Computed values

am-InGaZnO$_4$, Ga atom (bonded to 4 O; 3.11 Å from the defect) at interstitial H (charge -1; as a hydroxyl; nearest metals Zn at 2.4 Å, Ga at 2.5 Å, Ga at 2.7 Å, Zn at 2.9 Å and Zn at 2.9 Å)
functional: DFT-r2SCAN
remark: not checked against measurements; a learned potential made the glass; it may ionize in a larger cell; metals trap two of the electrons, and in HSE06 such forms are almost never as stable as charge +1; without the cell's charged background, about 0.2 eV higher per unit of positive charge; with the core hole its sign may differ
initial-state ΔBE(Ga 1s) vs. the Ga mean in the defect-free film: -0.09 eV
initial-state Ga 1s core-level shift (CLS) from the same atom's binding energy in the pristine structure: -0.02 eV